Calculated properties

With r2SCAN+rVV10//rev-vdW-DF2, we obtain for Co(CH2CHCH2)(CO)3 adsorbed on the Si-terminated (111) face of CoSi2 after preadsorption of 5.4 CH3 species per nm² (1.49 nm² cell) (remark: the same calculation in rev-vdW-DF2 missed its lab check on clean surfaces; the surface itself rearranges; it binds differently on the clean surface) a coverage-induced change in adsorption energy from the clean surface (positive if weaker) of -1.21 eV. Calculations on one HCl molecule in amorphous SiO2 of ordinary density, built by bond switching with transition-state theory on PBE0-D3(BJ) on r2SCAN+rVV10 geometries (remark: not checked against measurements; the glass is a bond-switching model; may hold only below about 10^5 Pa; uncertain by an order of magnitude or more; a real film may be far more permeable; in some cells the gas only turns or shifts at the saddle, or the top is approximate, as no saddle converged) yield a median log10 gas permeability over 5 cells (mol·m⁻¹·s⁻¹·Pa⁻¹, dilute limit, 25 °C) of -34.4. Calculations on a Ga atom (in C2H6GaO; bonded to O and C, and to 2 O of the surface) of the adsorbed product of the step O-GaEt2* + H2O → O-GaEt(OH)* + C2H6 (earlier: GaEt3 binds at O-H and loses Et as C2H6) on amorphous InGaZnO4 with 6.9 OH groups/nm² (coverage 0.86 per nm²) with PBEsol ΔSCF on r2SCAN+rVV10 geometries (remark: its lab check passed, but had no case like this; one small patch, and a learned potential made the glass; the surface is metastable, as it has a lower form; the product may have lower forms) yield a Ga 2p3/2 binding energy shift relative to the substrate peak of 0.37 eV. Calculations on Fe on In's site in zinc-blende InP (space group F-43m) (in its lowest form at each charge) with DD-r2SCAN yield an ε(-1/0) − Ev of 0.82 eV, a pressure coefficient of the energy separation from the VBM up to the (0/-1) level of 4 meV/GPa and a pressure coefficient of the (0/-1) transition level relative to the conduction band, as depth below the CBM of 83 meV/GPa. When InP (F-43m) is measured, the defect level above the valence band is 650 meV (for Fe, acceptor). Calculations on the nitrogen–nitrogen complex (N_O–N_O) in monoclinic HfO2 (on the O site with 3 Hf neighbours at a mean 2.08 Å and the O site with 3 Hf neighbours at a mean 2.08 Å, net spin 1 μB at charge +3 and 2 μB at charge +2, in a metastable form at charge +2) with HSE06 hybrid DFT (remark: it has rearranged away from the named sites; such values missed their lab check) yield a Franck–Condon relaxation energy in charge state +3 after a vertical transition from charge state +2 of 1.49 eV, a Huang–Rhys factor on the q = +3 potential energy surface, starting from the q = +2 structure of 41, an effective phonon frequency ħΩ for charge state +3 in the +3/+2 configuration coordinate diagram of 32 meV, a Franck–Condon relaxation energy in charge state +2 after a vertical transition from charge state +3 of 1.43 eV, a Huang–Rhys factor on the q = +2 potential energy surface, starting from the q = +3 structure of 34 and an effective phonon frequency ħΩ for charge state +2 in the +3/+2 configuration coordinate diagram of 38 meV. With DD-r2SCAN, we obtain for the carbon–aluminum complex (C_i–Al_Si) in diamond cubic Si (net spin 0 μB at charge +1 and 1 μB at charge 0, in a metastable form at charge 0) (remark: it has rearranged away from the named sites; the same atoms are lower as another defect) a total mass-weighted distortion ΔQ (+1/0) of 0.78 amu^½ Å and a maximum atomic displacement between charge states +1 and 0 of 0.05 Å. Calculations on V_O near the orthorhombic HfO2(100)/amorphous SiO2 interface (3.0 Å into the orthorhombic HfO2 from interface 1, at a site bonded to 4 Hf) with HSE06 hybrid DFT (remark: one site in one model; a metastable level; this method missed its lab check; includes rebonding) yield a frozen-geometry -1 → -2 transition level above the valence-band top of orthorhombic HfO2 of 6.20 eV, an ionic relaxation energy in charge state -2 after a vertical transition from charge state -1 of 0.91 eV, a frozen-geometry -2 → -1 transition level above the valence-band top of orthorhombic HfO2 of 4.36 eV, an ionic relaxation energy in charge state -1 after a vertical transition from charge state -2 of 0.92 eV and a mass-weighted distortion ΔQ (-1/-2) of 7.0 amu^½ Å. With r2SCAN on HSE06 geometries, we obtain for a substitutional osmium atom (Os_C) in diamond (C) (charge +1, spin 1/2, about D2d symmetry, nucleus: C with 4 C at 1.52 to 1.56 Å, 2.58 Å from the atom with the most spin, mean of 4 alike) (remark: another electronic state than HSE06's; in a test radical the isotropic part was over 25% off the all-electron value) an isotropic HFCC for ¹³C of -0.83 MHz and a dipolar ¹³C hyperfine coupling constant T (A∥ = a_iso + 2T) of 0.88 MHz. Calculations on the vacancy–yttrium complex (V_Al–Y_Al) in w-AlN (charge 0, spin 3/2, about Cs symmetry, nucleus: Al with 4 N at 1.87 to 1.88 Å, 1.88 Å from the atom with the most spin, mean of 2 alike) with HSE06 hybrid DFT (remark: the isotropic part lacks core polarization) yield an aluminum-27 A-tensor principal value closest to zero of -8.69 MHz, a principal ²⁷Al hyperfine coupling of second-largest magnitude of -9.77 MHz and a largest-magnitude principal value of the ²⁷Al hyperfine tensor of -9.95 MHz. With HSE06 on r2SCAN geometries, we obtain for an O atom (neighbours Ga at 1.94 Å (which has 5 O), In at 2.13 Å (5 O), Ga at 2.15 Å (5 O), In at 2.18 Å (6 O); 2.41 Å from the defect) at an O vacancy holding one H (charge +1; as H on metal; the missing O was bonded to 1 In, 2 Ga and 1 Zn; nearest metals Ga at 1.8 Å, Zn at 2.1 Å, Ga at 2.3 Å, In at 2.4 Å and Ga at 3.5 Å) in amorphous In-Ga-Zn oxide (In:Ga:Zn = 1:4:1) (remark: such values missed their lab check; a learned potential made the glass) a ¹⁷O quadrupolar coupling constant C_Q of -2.68 MHz and an EFG tensor asymmetry of 0.56. Calculations on the reaction of H3O⁺(aq) with the WO3 model cluster WO2(OH)-OWO2OH that hydrolyzes the W–O bond (1 further explicit water, etchant at 1 mol/L, hydrolysis) with r2SCAN-D4/SMD//B3LYP-D4 (remark: this method missed its lab check; includes the metal's uptake of water; the metal may hold too few waters; with so few waters the separated reactants lie too high, so the etchant seems too reactive; forms with a further bridge, which can be much lower, were left out) yield a relative Gibbs energy of the pre-reactive complex (25 °C, separated reactants as zero) of 4.1 kJ mol⁻¹ and a ΔG(separated reactants → product complex) at 25 °C of 39.3 kJ mol⁻¹. With r2SCAN meta-GGA, we obtain for a Ga atom (bonded to 4 O; 3.32 Å from the defect) at an O vacancy (charge +2; the missing O was bonded to 1 In, 2 Ga and 1 Zn; nearest metals Zn at 2.2 Å, Ga at 2.3 Å, Ga at 2.3 Å, In at 2.5 Å and Ga at 3.3 Å) in amorphous oxide with a metal composition of In:Ga:Zn = 2:3:1 (remark: such values missed their lab check; a learned potential made the glass; includes a lasting rearrangement of the glass; the sign means little, as η is near 1) a C_Q (e²qQ/h) of ⁷¹Ga of -15.3 MHz and an EFG tensor asymmetry of 0.95. Calculations on the reaction Hf(MeCp)* + H* → Hf* + MeCpH* on Si-terminated HfSi(210) (axes b < c < a) (MeCpH: 1-methylcyclopentadiene) with optB88-vdW//rev-vdW-DF2 (remark: this method puts whole depositions too far uphill) yield a ΔEr (each adsorbed species calculated separately) of 2.11 eV. Calculations on the reaction TiCl4 → TiCl3* + Cl* (dissociative adsorption) on bare TiN(100) surface (1.16 nm² cell) with RPBE//r2SCAN+rVV10 (remark: not checked against measurements) yield an adsorption energy before reaction (negative if bound) of -2.08 eV. Calculations on O on B's site beside O on N's site in free-standing monolayer h-BN with HSE06 hybrid DFT (remark: the same atoms are lower as another defect; such sites, shapes and spins missed their lab check) yield a total magnetic moment (spin only) in charge state +1 of 1 Bohr magnetons, a total magnetic moment (spin only) in charge state 0 of 0.0 Bohr magnetons and a total magnetic moment (spin only) in charge state -1 of 1 Bohr magnetons. With RPBE on rescaled r2SCAN geometries, we obtain for cleavage through a sheet of Mo on Ru sites in the (0001) plane of Ru (space group P63/mmc) (3.95 Mo per nm² or 1 per 4 primitive cells of the plane, neutral cell, cut between atomic planes 2.13 Å apart) (remark: not checked against measurements) a Griffith work of fracture after relaxation (both fracture surfaces together) of 4.92 J/m². Calculations on Hf on La's site next to interstitial H in hexagonal La2O3 (space group P-3m1) (charge -1, spin 1/2, about Cs symmetry, nucleus: La with 7 O at 2.33 to 2.76 Å, 4.07 Å from the atom with the most spin, mean of 2 alike) with r2SCAN on HSE06 geometries (remark: a lower, rearranged state exists; the cell is far too small for this state) yield a net spin within the atom's Voronoi cell of 0.005 electrons. With r2SCAN meta-GGA, we obtain for Cr impurity in Ni3Si (space group Pm-3m) (rich limits set by the pure elements or spontaneous vacancies, ignoring other compounds) (remark: this method missed its lab check; this route is in doubt) an equilibrium Ea for Ni-vacancy-assisted diffusion from the ground-state site, Ni-rich of 2.91 eV and an activation energy for Ni-vacancy-mediated diffusion at equilibrium under Si-rich conditions, referenced to the most stable site of 2.02 eV. Calculations on Fe on Ti's site in TiB2 (space group P6/mmm) (rich limits set by the pure elements or spontaneous vacancies, ignoring other compounds) with optB86b-vdW on r2SCAN geometries (remark: not checked against measurements; may not be converged with the cell's size) yield a solution energy of Fe under Ti-rich conditions, relative to bulk Fe of 3.70 eV and a solution energy of Fe under B-rich conditions, relative to bulk Fe of 0.41 eV. With DD-PBE0 on HSE06 geometries, we obtain for the silicon–calcium complex (Si_Zr–Ca_Zr) in monoclinic ZrO2 (charge -1, spin 1/2, about C1 symmetry, nucleus: Zr with 7 O at 2.07 to 2.26 Å, 2.26 Å from the atom with the most spin) (remark: this charge is never the stable one; the isotropic part is numerically unsure by about 3 MHz; the isotropic part lacks core polarization) a ⁹¹Zr Fermi contact term A_iso of 11.2 MHz. With HSE06 hybrid DFT, we obtain for near-interfacial Ga_i defect in an a-HfO2/a-InGaZn4O7 stack (0.1 Å into the amorphous HfO2 from interface 2, bonded to 5 O at charge +3, bonded to 5 O at charge +1) (remark: one site in one model; a metastable level; this method missed its lab check) a +2/+1 trap level above the valence band edge of amorphous InGaZn4O7 of 2.11 eV, a trap depth below the conduction band of amorphous InGaZn4O7, +2/+1 transition of 0.37 eV, a +2/+1 trap level above the valence band edge of amorphous HfO2 of 2.12 eV and a trap depth below the conduction band of amorphous HfO2, +2/+1 transition of 3.43 eV. With HSE06 ΔSCF, we obtain for an O atom (bonded to 3 Hf at 1.99 to 2.68 Å; 2.5 Å from the defect's centre; 3.3 Å into the amorphous HfO2 from the SiO2/HfO2 interface nearest the channel's upper face) at an O vacancy (charge 0; 1.6 Å into the amorphous HfO2 from the SiO2/HfO2 interface nearest the channel's upper face) in a stack of HfO2/SiO2 on Si(001) (remark: atoms' shifts narrowly missed their lab check; one small model of the interface; atoms move off their sites; the defect has rebonded away from its first site) an O 1s chemical shift relative to the same atom in the absence of the defect of -0.85 eV. With RPBE+D4, we obtain for Cl diffusion in bulk Rh (remark: the same calculation in r2SCAN missed its lab check) an excess energy of Cl on a substitutional site over the most favorable Cl configuration there of 0.00 eV and a relative energy of the substitutional Cl–vacancy pair on Rh sites, referenced to the most stable Cl state there of 1.34 eV. Calculations on the step AlH2(CH3)* → AlH2* + CH3* on the θ phase of CuAl2, (101) facet, Al/Cu-terminated with rev-vdW-DF2 (remark: this method missed its lab check) yield an activation energy from the adsorbed reactant of 0.57 eV and a transition-state level on the energy profile, with the gas-phase reactant as zero of -1.06 eV. Calculations on the recoil ejection of Cl from the surface of rearranged form of amorphous Si3N4 with NH2 and NH, then modified (added HCl: 3.4 per nm²) (kick along the outward normal to the Cl atom, which has no covalent bonds to the surface and lies 1.36 Å below the highest atom, 1.16 nm² cell at 0 K) with r2SCAN molecular dynamics (remark: not checked against measurements; it's an ion on the surface but leaves neutral, so this includes moving an electron; a learned potential made the glass; from the kinematics of one elastic head-on hit from behind, so not a sputtering threshold) yield a minimum He ion energy needed to transfer the threshold recoil energy of 14.9 eV, a minimum Ne ion energy needed to transfer the threshold recoil energy of 5.89 eV, a minimum Ar ion energy needed to transfer the threshold recoil energy of 5.46 eV, a minimum Kr ion energy needed to transfer the threshold recoil energy of 6.51 eV, a minimum Xe ion energy needed to transfer the threshold recoil energy of 8.13 eV and a threshold electron energy for knock-on ejection of 81.4 keV. With PW6B95-D3(BJ)//ωB97X-D3(BJ), we obtain for the protolytic elimination of H2 from RhH(PF3)4 + HCl to form RhCl(PF3)4 in the gas phase (remark: the same calculation in ωB97M-V missed its lab check on transition metals' reaction enthalpies) an enthalpy of reaction at 298 K of 4.4 kJ mol⁻¹. Calculations on the vacancy–germanium complex (V_O–Ge_Y) in cubic Y2O3 (in its lowest form at each charge) with HSE06 hybrid DFT (remark: its two charges lie on unlike sites or axes; not checked against measurements) yield a thermodynamic transition level ε(+3/+1) relative to the valence band maximum at a hydrostatic volumetric strain of +1.5% of 2.731 eV, a (+3/+1) transition level above the valence band maximum under +2% biaxial (001) in-plane strain, for the lowest-energy orientation of 2.645 eV, an ε(+3/+1) − E_VBM for the lowest-energy orientation under [110] uniaxial stress at -1% strain of 2.733 eV and an ε(+3/+1) − E_VBM for the lowest-energy orientation under [110] uniaxial stress at +1% strain of 2.727 eV. Calculations on gaseous In(OMe)2 (name: dimethoxoindium) with binary-encounter-Bethe (BEB) theory on G0W0 levels//ωB97X-D3(BJ) (remark: not checked against measurements) yield a total electron impact ionisation cross-section at 10 eV of 0.169 Å², a total electron impact ionisation cross-section at 12 eV of 0.927 Å², a total electron impact ionisation cross-section at 15 eV of 2.26 Å², a total electron impact ionisation cross-section at 20 eV of 5.19 Å², a total electron impact ionisation cross-section at 30 eV of 9.44 Å² and a total electron impact ionisation cross-section at 50 eV of 13.4 Å². With binary-encounter-Bethe (BEB) theory on G0W0 levels//ωB97X-D3(BJ), we obtain for gaseous Si(OH)(OtBu)3 (name: tris(tert-butoxy)(hydroxy)silane) (remark: this method missed its lab check) a total electron ionization (EI) cross-section maximum of 44.8 Å². With r2SCAN meta-GGA, we obtain for the hydrogen–magnesium complex (H_i–Mg_Ga) in zinc-blende GaAs (space group F-43m) (charge 0, atom: As with 1 H at 1.52 Å and 3 Ga at 2.46 to 2.49 Å, 1.5 Å from the defect) a net Bader charge on As in the ground state of -0.23 e and a Bader charge difference Δq of As (defective minus pristine crystal) of 0.44 e. With binary-encounter-Bethe (BEB) theory on Hartree-Fock orbitals with an ωB97M-V threshold, we obtain for gaseous CI2 (name: diiodomethylene) (remark: this method missed its lab check) a total electron ionization (EI) cross-section maximum of 12.2 Å². With PBEsol on r2SCAN geometries, we obtain for interstitially incorporated Zn in amorphous La2O3 (charge 0, mean over cells' lowest sites) (remark: not checked against measurements; a learned potential made the glass; charge or spin leaves the guest in some cells; the glass settled further in some cells) a dissolution energy relative to bulk Zn of 1.16 eV and a solution energy referenced to the isolated Zn atom of -0.42 eV.